{"formula": "Li2In2GeS6", "sg": "Cc", "xc": "r2SCAN", "effective longitudinal optical phonon frequency [meV]": 34}
{"formula": "orthorhombic antiperovskite Ba3SiO", "xc": "r2SCAN+rVV10 and r2SCAN", "effective longitudinal optical phonon frequency [meV]": 28}
{"formula": "Ba2Bi2O2Te3", "sg": "C2/m, monoclinic", "xc": "r2SCAN+rVV10 and r2SCAN", "effective longitudinal optical phonon frequency [meV]": 20}
{"formula": "Sr2MgS3", "sg": "Pnma, orthorhombic", "xc": "r2SCAN", "effective longitudinal optical phonon frequency [meV]": 34}
{"formula": "Mo3Se2S4", "sg": "P-6m2", "xc": "r2SCAN+rVV10 and r2SCAN", "effective longitudinal optical phonon frequency [meV]": 39}
{"formula": "Sn2IF3", "sg": "C2221, orthorhombic", "xc": "r2SCAN", "effective longitudinal optical phonon frequency [meV]": 26}
{"formula": "pyrite-type PtP2", "sg": "Pa-3", "xc": "r2SCAN", "effective longitudinal optical phonon frequency [meV]": 40}
{"formula": "AgZnPS4", "sg": "Pna21", "xc": "r2SCAN", "effective longitudinal optical phonon frequency [meV]": 31}
{"formula": "ordered In0.5Ga0.5Te0.5Se0.5", "sg": "P3m1, trigonal", "xc": "r2SCAN+rVV10 and r2SCAN", "effective longitudinal optical phonon frequency [meV]": 24}
{"formula": "GaTaO4", "sg": "Cmmm, orthorhombic", "xc": "r2SCAN", "effective longitudinal optical phonon frequency [meV]": 76}
{"formula": "Y2TeS2", "sg": "Immm, orthorhombic", "xc": "r2SCAN+rVV10 and r2SCAN", "effective longitudinal optical phonon frequency [meV]": 33}
{"formula": "anti-K2NiF4-type Ca4Bi2O", "xc": "r2SCAN+rVV10 and r2SCAN", "effective longitudinal optical phonon frequency [meV]": 25}
{"formula": "BaSrMgSbP", "sg": "Cmc21, orthorhombic", "xc": "r2SCAN+rVV10 and r2SCAN", "effective longitudinal optical phonon frequency [meV]": 25}
{"formula": "stannite CuZn2InS4", "sg": "I-42m, tetragonal", "xc": "r2SCAN", "effective longitudinal optical phonon frequency [meV]": 38}
{"formula": "half-Heusler ZrCoBi", "xc": "r2SCAN", "effective longitudinal optical phonon frequency [meV]": 33}
{"formula": "BeSnN2", "sg": "Pna21, orthorhombic", "xc": "r2SCAN", "effective longitudinal optical phonon frequency [meV]": 87}